Calculated properties

| crystal | space group | case | measured | method | remark | result |
|---|---|---|---|---|---|---|
| Bi6Se2STe6 | - | sheet | - | revPBE+D3(BJ) | - | conduction band minimum below the vacuum level 4.33 eV |
| Si$_{6}$CSn$_{2}$Ge$_{3}$ | No. 8 | - | - | SevenNet-0 (machine-learned potential) | - | G$_{VRH}$ 22.80 GPa; Hill-averaged Young's modulus 61.55 GPa; Γ-point frequency of the computational cell's topmost phonon branch 625.6 cm-1 |
| CoNiCd$_{2}$Sb$_{8}$ | No. 2 | - | - | DFT (PBEsol) | - | mean density of states in a window of roughly ±0.4 eV centred on E$_{F}$ 0.612 states/eV per atom |
| GaAl$_{3}$B$_{2}$N$_{6}$ | No. 8 | neutral V$_\text{B}$ (site 2 of 2), 36-atom supercell, elemental reference states | - | LAK | doubtful: it includes the strain energy of another functional's geometry | formation energy 6.88 eV |
| PtTe$_{2}$ | No. 164 | (10$\bar{1}$0) facet, film thickness 7.0 Å | - | DFT (PBE) | - | average nearest-neighbor distance 2.665 angstrom; film thickness (nucleus to nucleus) 5.412 angstrom; shortest interatomic distance 2.664 angstrom |
| gray As | - | (11$\bar{2}$0) facet, film thickness 5.7 Å | bulk As (grey amorphous): band gap 1.2 eV (300 K) | DFT (PBEsol) | - | theoretical VBM–CBM gap 0.00 eV |
| rutile-type RhO$_{2}$ | - | Sb$_\text{Rh}$, sublattice concentration 1/8 | - | optB86b-vdW | doubtful: it includes the strain energy of another functional's geometry | ΔE$_{sub}$ -1.76 eV |
| Mg$_{4}$CdS$_{5}$ | No. 119 | (100) facet, film thickness 4.0 Å | - | PW91 | doubtful: it includes the strain energy of another functional's geometry | specific surface energy 0.52 J m-2 |
| Ti$_{2}$PtNiGe$_{2}$ | No. 160 | - | - | DFT (PBEsol) | - | θ$_{D}$ from elastic constants 386.5 K |
| AuBe5-type ZrNi$_{5}$ | - | - | - | DFT (r2SCAN) | doubtful | mean density of states in a window of roughly ±0.4 eV centred on E$_{F}$ 0.865 states/eV per atom; spin polarization around the Fermi energy -45.93 % |
| 4H-SiC | P63mc | (10-10) surface, 5.3 Å film, hydrogen-capped | - | DFT (PBEsol) | - | valence band maximum below the vacuum level 5.08 eV |
| VSiC$_{2}$ | No. 156 | neutral C$_\text{i}$, 32-atom supercell, elemental reference states | - | SevenNet-l3i5 (machine-learned potential) | - | formation energy 1.31 eV |
| α-Si3N4 | P31c | Se substituting for N (site 1 of 4), 1 in 16 | - | AM05 | - | total spin magnetic moment of the cell 1 μB; maximum site-projected spin moment 0.339 μB |
| HfZr$_{3}$Si$_{4}$S$_{4}$ | No. 107 | neutral V$_\text{Zr}$ (site 2 of 2), 24-atom supercell, elemental reference states | - | DFT (PBEsol) | doubtful | formation energy 4.79 eV |
| CaZn$_{2}$As$_{2}$ | No. 164 | - | - | HSE06@PBE | - | theoretical direct gap E$_{g}$,dir 1.072 eV |
| Ta$_{2}$NbN$_{3}$ | No. 155 | - | - | MACE-MPA-0 (machine-learned potential) | - | G$_{VRH}$ 172.2 GPa; Hill-averaged Young's modulus 452.7 GPa; Γ-point frequency of the computational cell's topmost phonon branch 527.5 cm-1; mixing enthalpy with respect to P$\bar{6}$m2 TaN and P$\bar{6}$m2 NbN 0.115 meV per atom |